According to RPBE//rev-vdW-DF2, the dissociation of adsorbed CH3CH2I into adsorbed CH3CHI and H on CH2CHCH2-precovered Rh(111) (3.0 CH2CHCH2 per nm²) (periodic surface cell of 1.01 square nanometres) (remark: the barrier may be too high, as the path starts above the reactants' lowest state; the reactant is unbound in this method, so this means little) has an ETS − EIS, with the adsorbed reactant as initial state of 1.45 eV.
According to rev-vdW-DF2, the reaction Ir(C2H4)(acac)* → Ir(C2H4)* + acac* on Ir(100) (acac: acetylacetonate) (remark: this method missed its lab check; the saddle is mainly another motion than the bond's breaking) has an ETS − EIS, with the adsorbed reactant as initial state of 0.25 eV.
According to r2SCAN+rVV10//rev-vdW-DF2, the reaction HCOOH* → CHOH* + O* on Ru(10-15) precovered with 2.2 tmm per nm² (1.35 nm² cell, tmm: trimethylenemethane) (remark: the same calculation in rev-vdW-DF2 missed its lab check on clean surfaces' barriers; the layer rearranges into a lower form than its reference; an adsorbed state may be short-lived; the layer has a lower arrangement that the search missed; counts from the reactant's rearranged layer; the search may have missed a lower arrangement of the layer) has an ETS − EIS, with the adsorbed reactant as initial state of 0.88 eV.